DFT results

Crystal & Space group & System & Functional & Remark & Result \\
\hline
Fe$_2$CoNi & P4/mmm & - & PET-OMat-S (machine-learned potential) & without LO-TO splitting & highest Γ-point phonon frequency 252 cm-1 \\
ordered ZnS$_{0.5}$Te$_{0.5}$ & P3m1 & -2.25% isotropic strain within the (11$\bar{2}$0) plane & PET-OMat-S (machine-learned potential) & - & mean atomic volume 24.2 A^3/atom \\